DFT results

## Te2Se (P63mc), started as Cmc21
DFT (LDA) results
calculated VBM–CBM gap: 0.2 eV

## Hf4CN3 (Cmmm), same cell size and shape as Ti4CN3
revTPSS results
density of states N(E) averaged over approximately EF ± 0.2 eV: 0.221 states/eV per atom

## elpasolite Cs2NaYBr6 (Fm-3m), biaxial ε∥ = +0.8%, (001) plane
PBE0@PBE results
calculated VBM–CBM gap: 6.5 eV

## CrMoSi2C4 (P3m1)
MS-PBEl results
density of states N(E) averaged over approximately EF ± 0.4 eV: 0.226 states/eV per atom
near-EF spin polarization: 5.93 %
largest local magnetic moment (spin contribution): 2.105 μB